First-principles data

| compound | space group | case | functional | result |
|---|---|---|---|---|
| Fr3RbCu4 | Pmmm | on the lattice of Fr3RbAu4 | r2SCAN meta-GGA | shear modulus (Hill average) 6.40 GPa; Young's modulus (Hill average) 15.84 GPa; Poisson's ratio (Hill average) 0.237; longitudinal speed of sound in a polycrystal 1.870 km/s; transverse speed of sound in a polycrystal 1.098 km/s; elastic Debye temperature 106.5 K |
| orthorhombic Zr3TiNb2Ge4 | Amm2 | - | PET-MAD-S 1.6 (machine-learned potential) | shear modulus (Hill average) 82.24 GPa; Young's modulus (Hill average) 202.5 GPa; Poisson's ratio (Hill average) 0.231; longitudinal speed of sound in a polycrystal 5.647 km/s; transverse speed of sound in a polycrystal 3.340 km/s; elastic Debye temperature 420.5 K |
| tetragonal Sc5Sb4S | I4/mmm | - | PET-OMat-S (machine-learned potential) | shear modulus (Hill average) 35.33 GPa; Young's modulus (Hill average) 90.16 GPa; elastic constant C11 108.8 GPa; elastic constant C12 65.17 GPa; elastic constant C13 24.55 GPa; elastic constant C33 158.1 GPa |
| W3Co2Cu3 | P-62m | - | MACE-MPA-0 (machine-learned potential) | shear modulus (Hill average) 65.21 GPa; Young's modulus (Hill average) 177.9 GPa; elastic constant C11 266.4 GPa; elastic constant C12 175.9 GPa; elastic constant C13 178.7 GPa; elastic constant C33 397.5 GPa |
| monoclinic Pd2Cd | C2/m | - | PET-OMat-S (machine-learned potential) | shear modulus (Hill average) 38.91 GPa; Young's modulus (Hill average) 105.7 GPa; Poisson's ratio (Hill average) 0.358; longitudinal speed of sound in a polycrystal 4.055 km/s; transverse speed of sound in a polycrystal 1.905 km/s; elastic Debye temperature 249.3 K |
| tetragonal ScPd5Al4 | P4/mmm | - | PET-OMat-S (machine-learned potential) | shear modulus (Hill average) 45.90 GPa; Young's modulus (Hill average) 123.8 GPa; elastic constant C11 164.3 GPa; elastic constant C12 120.6 GPa; elastic constant C13 119.7 GPa; elastic constant C33 183.9 GPa |
| tetragonal MnCo3Ga4 | P4/mmm | - | PET-OMat-S (machine-learned potential) | shear modulus (Hill average) 64.99 GPa; Young's modulus (Hill average) 170.1 GPa; elastic constant C11 234.9 GPa; elastic constant C12 92.03 GPa; elastic constant C13 127.9 GPa; elastic constant C33 170.9 GPa |
| rhombohedral TlGaF6 | R-3 | - | r2SCAN meta-GGA | shear modulus (Hill average) 24.69 GPa; Young's modulus (Hill average) 59.79 GPa; elastic constant C11 59.20 GPa; elastic constant C12 3.41 GPa; elastic constant C13 32.34 GPa |
| monoclinic Fe2Pd8Ru | C2/m | - | MACE-MPA-0 (machine-learned potential) | shear modulus (Hill average) 67.36 GPa; Young's modulus (Hill average) 178.7 GPa; Poisson's ratio (Hill average) 0.327; longitudinal speed of sound in a polycrystal 4.905 km/s; transverse speed of sound in a polycrystal 2.490 km/s; elastic Debye temperature 338.5 K |
| orthorhombic ZrTaMo4 | Cmmm | - | PET-OMat-S (machine-learned potential) | shear modulus (Hill average) 80.32 GPa; Young's modulus (Hill average) 213.1 GPa; Poisson's ratio (Hill average) 0.326; longitudinal speed of sound in a polycrystal 5.404 km/s; transverse speed of sound in a polycrystal 2.743 km/s; elastic Debye temperature 355.9 K |
| orthorhombic Mg2AsSb3 | Cmc2_1 | - | SevenNet-l3i5 (machine-learned potential) | shear modulus (Hill average) 6.17 GPa; Young's modulus (Hill average) 17.48 GPa; Poisson's ratio (Hill average) 0.416; longitudinal speed of sound in a polycrystal 3.258 km/s; transverse speed of sound in a polycrystal 1.236 km/s; elastic Debye temperature 129.5 K |
| Zr2VSi2 | P4/mbm | - | PET-OMat-S (machine-learned potential) | shear modulus (Hill average) 94.02 GPa; Young's modulus (Hill average) 231.1 GPa; elastic constant C11 248.3 GPa; elastic constant C12 100.7 GPa; elastic constant C13 90.12 GPa; elastic constant C33 224.3 GPa |
| cubic Ir7Zn | Fm-3m | - | DFT (PBEsol) | shear modulus (Hill average) 180.1 GPa; Young's modulus (Hill average) 461.2 GPa; elastic constant C11 511.0 GPa; elastic constant C12 270.4 GPa; elastic constant C44 236.0 GPa; Poisson's ratio (Hill average) 0.281 |
| rhombohedral In3IrO6 | R-3 | - | MACE-MPA-0 (machine-learned potential) | shear modulus (Hill average) 45.65 GPa; Young's modulus (Hill average) 123.2 GPa; elastic constant C11 203.7 GPa; elastic constant C12 100.7 GPa; elastic constant C13 110.3 GPa; elastic constant C33 177.4 GPa |
| cubic MgCr5Te8 | F-43m | - | MACE-MPA-0 (machine-learned potential) | shear modulus (Hill average) 18.19 GPa; Young's modulus (Hill average) 48.78 GPa; elastic constant C11 69.50 GPa; elastic constant C12 41.92 GPa; elastic constant C44 21.89 GPa; Poisson's ratio (Hill average) 0.341 |
| Ti2ZnN MAX phase | - | - | PET-OMat-S (machine-learned potential) | shear modulus (Hill average) 78.54 GPa; Young's modulus (Hill average) 194.6 GPa; elastic constant C11 245.8 GPa; elastic constant C12 68.15 GPa; elastic constant C13 68.40 GPa; elastic constant C33 216.5 GPa |